Ag4TeO5 in I4/m, No. 87; DFT-HSE06; theoretical smallest direct gap: 1.011 eV